Computed values

## TiSnSe4 [No. 12], freestanding sheet, 1 layer
rVV10 results
energy of cleavage: 0.4 J m⁻²

## Zr4RhGe [I422]
DFT (PBEsol) results
K_0: 135 GPa

## Ba2LaFe3O9 [P-3m1]
r2SCAN meta-GGA results
unit-cell parameter a: 5.559 Å
cell length c: 6.782 Å

## PdCuAg5Au [No. 42]
r2SCAN meta-GGA results
volume: 16 Å³/atom

## ordered PtCoSi0.5Ge0.5 [No. 99], Al at the Si position (Al_Si), 1 in 4
r2SCAN meta-GGA results
substitution energy E_sub: 0.0 eV

## Ru2RhNi2Al5 [P4mm]
DFT (PBEsol) results
lowest ω_opt(Γ) (< 0 if imaginary): 85.38 1/cm

## ZnGaNO [No. 26], (0 1 0) surface, 5.6 Å film
LAK results
E_vac − E_CBM: 4.1 eV

## MgZr2Au3, (101) film, about 12 Å thick ({301} on the underlying tetragonal axes), with Cu for the outermost Au
vdW-DF-C09 results
work function: 3.7 eV

## enargite-type Cu3SbS4, Cr at the Sb position (Cr_Sb), 1 in 4
DFT (PBEsol) results
density of states N(E) averaged over approximately E_F ± 0.4 eV: 0.314 states/eV per atom
spin polarisation near the Fermi level: 21.05 %
net spin magnetic moment per cell: 1.014 μ_B
largest local magnetic moment (spin contribution): 1.413 μ_B

## CdAlAsSe [No. 160], Ga at the Al position (Ga_Al), 1 in 7
DFT (PBEsol) results
substitution energy E_sub: 0.4 eV

## CaPd3Bi [No. 74], neutral Pd-on-Bi antisite (Pd_Bi), 30-atom cell, from the pure elements
r2SCAN meta-GGA results
ΔE_f: 0.6 eV

## gamma′-TaCo3, Mn at the Co position (Mn_Co), 1 in 24
DFT (PBEsol) results
unit-cell parameter a: 3.594 Å
mean dopant-site bond length (CN = 12): 2.548 Å
change in average atomic volume: 0.356 %

## AgInS2 [Pna21], (100) surface, 7.0 Å film
DFT (PBEsol) results
specific surface energy: 0.4 J m⁻²

## Fe4Rh5Cu [No. 123], (1 0 1) surface, 5.8 Å film
r2SCAN meta-GGA results
specific surface energy: 2.5 J m⁻²

## Zr6AgIn [No. 200], neutral vacancy on the Zr sublattice (V_Zr), 32-atom cell, from the pure elements
DFT-LDA results
remark: doubtful: it includes the strain energy of another functional's geometry
ΔE_f: 3.0 eV

## La2PbI2 [No. 164], freestanding sheet, 3 layers
DFT-LDA results
ionization potential: 4.7 eV

## Ca4Pd2Au [No. 166]
HSE06 hybrid DFT results
remark: doubtful: it includes the strain energy of another functional's geometry
formation energy from the elements: -0.6 eV per atom

## BaCuSF, (100) film, about 8 Å thick
HSE06 hybrid DFT results
calculated bandgap energy: 2.9 eV

## Nb2Co3Zn2 [No. 166], (0001) surface, 6.3 Å film
r2SCAN meta-GGA results
magnetic moment: 0.1 μ_B/atom

## MnP-type WP, B at the P position (B_P), 1 in 16
DFT (PBEsol) results
substitution energy E_sub: 1.1 eV

## LiAgGa2Se4 [No. 82], neutral vacancy on the Ga sublattice (V_Ga) (site 2 of 2), 32-atom cell, from the pure elements
DFT (PBEsol) results
ΔE_f: 4.0 eV

## Ca5In [No. 123], Mg at the In position (Mg_In), 1 in 4
HISS results
density of states N(E) averaged over approximately E_F ± 0.4 eV: 0.703 states/eV per atom

## Sr3In4Ge2 [No. 12], (1 1 0) surface, 4.3 Å film
HSE06 hybrid DFT results
remark: doubtful: it includes the strain energy of another functional's geometry
specific surface energy: 0.7 J m⁻²

## Hf2S [P63/mmc], I substituting for S, 1 in 8
MACE-MPA-0 (machine-learned potential) results
substitution energy E_sub: 3.4 eV

## Ta [Im-3m], (001) surface, 4.9 Å film
HSE06 hybrid DFT results
remark: doubtful: it includes the strain energy of another functional's geometry
specific surface energy: 2.7 J m⁻²
lab value: Ta (Im-3m): mean surface energy = 2.5 J/m² (at the melting point)

## Ir3PtAl4 [No. 123]
DFT (PBEsol) results
formation energy from the elements: -0.9 eV per atom

## Nb3C2 [No. 167], (0001) surface, 10.0 Å film
HSE06 hybrid DFT results
work function: 4.8 eV

## BaSr2LaRuZnO8 [Amm2]
r2SCAN meta-GGA results
magnetic moment: 0.2 μ_B/atom

## ordered Cs0.5Rb0.5LaO2 [No. 187], (11-20) surface, 5.6 Å film
DFT (PBEsol) results
E_vac − E_CBM: 1.0 eV

## ordered FeSi1.25Ge0.75 [No. 5]
optPBE-vdW results
formation energy from the elements: -0.1 eV per atom

## FeSi [No. 221], Sn at the Fe position (Sn_Fe), 6.25% Sn
DFT (PBEsol) results
density of states N(E) averaged over approximately E_F ± 0.4 eV: 0.649 states/eV per atom
spin polarisation near the Fermi level: 12.18 %
net spin magnetic moment per cell: 1.214 μ_B
largest local magnetic moment (spin contribution): 0.305 μ_B

## Nb6MoSn [Pm-3], neutral Nb vacancy, 32-atom cell
HSE06 hybrid DFT results
density of states N(E) averaged over approximately E_F ± 0.4 eV: 0.648 states/eV per atom